{"compound": "monoclinic Ni2Pd6CuAu3Al6", "space_group": "Cm, #8", "system": "(001) surface", "method": "PET-MAD, on structures that it relaxed and DFT didn't", "remark": "on the first side of (001), C next to Cu, H to Au and Cu", "activation energy for dissociative chemisorption of CH4(g) (ML potential energies and geometries) [eV]": 1.13, "activation energy for CH4* dissociation (ML potential energies and geometries) [eV]": 1.31, "MLIP transition-state energy for CH4 dissociation on MLIP-relaxed structures [eV]": 1.13, "MLIP energy of adjacent coadsorbed CH4 fragments (MLIP-relaxed structures) [eV]": 1.05}
{"compound": "ScV3O9", "space_group": "C2/m", "system": "(10-1) surface", "method": "PET-MAD, on structures that it relaxed and DFT didn't", "remark": "on (10−1), nearest to O", "activation energy for dissociative chemisorption of CH4(g) (ML potential energies and geometries) [eV]": 1.34, "activation energy for CH4* dissociation (ML potential energies and geometries) [eV]": 1.66, "MLIP transition-state energy for CH4 dissociation on MLIP-relaxed structures [eV]": 1.34, "MLIP energy of adjacent coadsorbed CH4 fragments (MLIP-relaxed structures) [eV]": 1.33}
{"compound": "perovskite YTiO3", "system": "(010) surface", "method": "PET-MAD, on structures that it relaxed and DFT didn't", "remark": "on (010), C next to Y, H to Ti and Y", "activation energy for dissociative chemisorption of CH4(g) (ML potential energies and geometries) [eV]": 0.63, "activation energy for CH4* dissociation (ML potential energies and geometries) [eV]": 0.97, "MLIP transition-state energy for CH4 dissociation on MLIP-relaxed structures [eV]": 0.63}
{"compound": "A15 trivanadium silicide", "system": "(100) surface", "method": "PET-MAD, on structures that it relaxed and DFT didn't", "remark": "on (100), with the saddle 0.13 eV below the gas", "activation energy for dissociative chemisorption of CH4(g) (ML potential energies and geometries) [eV]": 0.00}
{"compound": "hexagonal Ta2V3Si", "space_group": "P6_3/mmc, #194", "system": "(11-20) surface", "method": "PET-MAD, on structures that it relaxed and DFT didn't", "remark": "on (11−20), with the saddle 0.03 eV below the gas", "activation energy for dissociative chemisorption of CH4(g) (ML potential energies and geometries) [eV]": 0.00}